- Sc2InAl3N6 (Amm2, no. 38), neutral nitrogen vacancy (VN) (site 5 of 6), vs. pure elements, 24 atoms/cell: DFT-PBEsol (remark: doubtful: it includes the strain energy of another functional's geometry) formation energy 3.31 eV
- SrHfTaNbO8 (Cm, no. 8): revPBE (remark: doubtful: it includes the strain energy of another functional's geometry) formation energy -2.84 eV per atom
- Pt2Si3 (P6_3/mmc, no. 194), (0001)-oriented surface, film thickness 6.1 Å: DFT-r2SCAN work function 4.23 eV
- cubic SrF2, (110)-oriented surface, film thickness 8.2 Å: HSE06@PBE calculated band gap 7.50 eV
- CoAg (P-6m2, no. 187), (11-20)-oriented surface, film thickness 4.1 Å: DFT (LDA) density of states within about 0.2 eV of the Fermi level 1.211 states/eV per atom, spin polarisation near the Fermi level -68.57 %, largest spin moment on one atom 1.911 μB
- ZnCd4S4Te (I-4m2, no. 119): Stillinger-Weber (force field) shear modulus (Hill average) 30.23 GPa, Young's modulus (Hill average) 78.15 GPa, elastic constant C11 113.7 GPa, elastic constant C12 34.24 GPa, elastic constant C13 44.30 GPa, elastic constant C33 92.69 GPa
- Li5Cl3Br2 (R-3m, no. 166), (11-20)-oriented surface, film thickness 7.2 Å: PET-MAD-S 1.6+D3(BJ) (machine-learned potential) surface energy 0.44 J/m²
- trigonal Te (P3121), (0001) surface, 11.9 Å film: DFT-PBEsol ionization potential 5.22 eV [lab value: Te (P3121): ionisation energy 4.9 eV (photoemission threshold)]